Calculated properties

Formula & Space group & Case & Functional & Remark & Result & experiment \\
\hline
MgAu₂Sn & P4/mmm & - & GGA-PBEsol & - & formation energy -0.32 eV/atom & - \\
IrPtSi₂ & Pmn2₁ & - & sX-LDA & - & calculated band gap 0.00 eV & - \\
WNbZrSnS₈ & P1̄ & - & HSE06 & without LO-TO splitting & highest zone-center phonon frequency 365 cm-1 & - \\
Nb2NiRh3Al6 & I4mm & - & r²SCAN & - & calculated band gap 0.00 eV & - \\
BiGaO₂S & P4mm & - & MACE-MPA-0 (machine-learned potential) & - & elastic constant C44 25.16 GPa; Poisson's ratio (Hill average) 0.322; longitudinal speed of sound in a polycrystal 4.699 km/s; transverse speed of sound in a polycrystal 2.410 km/s; elastic Debye temperature 316.8 K & - \\
LuScV2O8 & I-4m2 & - & LDA & - & volume 11.8 Å³/atom & - \\
Sb₂Se₃ (antimony selenide) & P3̄m1 & - & B3LYP & - & calculated smallest direct gap 1.103 eV & Sb2Se3 (orthorhombic, Pnma): smallest direct gap = 1.17 eV (298 K) \\
In₅GaAs₆ & P31m & - & AK13 & - & hole mass (harmonic mean over directions) 0.145 m_e & - \\
Ca₃Mg₂Cu₂As₄ & P3̄m1 & - & PET-OMat-S+D3(BJ) (machine-learned potential) & - & volume 20.6 Å³/atom & - \\
BaYAgSTe₂ & Cmcm & - & r²SCAN & - & static dielectric constant 17.3 & - \\
SrAl₂H₂ & P3̄m1 & - & GGA-PBEsol & - & density of states within about 0.2 eV of the Fermi level 0.057 states/eV per atom; shear modulus (Hill average) 39.77 GPa; Young's modulus (Hill average) 91.86 GPa; elastic constant C11 126.7 GPa; elastic constant C12 29.27 GPa; elastic constant C13 22.24 GPa & - \\
BaAlF6 & Fm-3m & - & mBEEF & - & formation energy -3.38 eV/atom & - \\
Na2SnSTe2 & P3m1 & - & r2SCAN+SOC & doubtful & density of states within about 0.2 eV of the Fermi level 0.542 states/eV per atom & - \\
K2HgF5 & P4/mmm & - & r²SCAN & without LO-TO splitting & highest zone-center phonon frequency 477 cm-1 & - \\
Mg4ZnO5 & R-3m & +0.8% biaxial strain in the (0001) plane & GGA-PBEsol & - & energy relative to the unstrained cell 1.250 meV/atom; mean in-plane stress, positive in tension 2.953 GPa & - \\
SrAg₂SeTe & P3m1 & - & PET-OMAD-S (machine-learned potential) & without LO-TO splitting & highest zone-center phonon frequency 149 cm-1 & - \\
LuTiSn & P4/nmm & - & MACE-MPA-0 (machine-learned potential) & - & formation energy -0.50 eV/atom & - \\
Ga₅AlN₆ & Cmmm & biaxially strained by -2% in the (001) plane & r²SCAN & - & energy relative to the unstrained cell 9.732 meV/atom; mean in-plane stress, positive in tension -8.878 GPa & - \\
InGaAs₂ & Cm & biaxially strained by +0.75% in the (001) plane & r²SCAN & without LO-TO splitting & highest zone-center phonon frequency 248 cm-1 & - \\
TiSnPtS₆ & R3 & +2.4% (0001) biaxial strain, out-of-plane dimension fixed & rVV10 & doubtful: the cells may differ in a second way, such as a distortion that only some of them made, so their differences needn't come from the stated change; without LO-TO splitting & highest zone-center phonon frequency 308 cm-1 & - \\
BaCu₂Ni & R3m & - & GGA-PBEsol & without LO-TO splitting & highest zone-center phonon frequency 247 cm-1 & - \\
KLiI₂ & Cmcm & - & r²SCAN & - & volume 37.8 Å³/atom & - \\
SrPAs & Cmcm & - & MS-B86bl & doubtful: it includes the strain energy of another functional's geometry & formation energy -0.53 eV/atom & - \\
MgZrPdAg & F-43m & - & r²SCAN & - & calculated band gap 0.00 eV & - \\